rev-vdW-DF2 gives the reaction Ir(cod)(Cp)* → Ir(Cp)* + cod* on Ir(111) precovered with 5.6 NH per nm² (1.61 nm² cell, cod: 1,5-cyclooctadiene) (remark: the layer has a lower arrangement that the search missed; the search may have missed a lower arrangement of the layer; DFT didn't follow the whole path) an Ir–C distance in the transition state, breaking bond of 2.09 Å, a modulus of the imaginary harmonic frequency of the transition structure on a rigid slab of 102 cm⁻¹, a total net Bader charge of the adsorbed species in the TS geometry of -0.03 e and a ZPE correction to the forward barrier of -0.07 eV.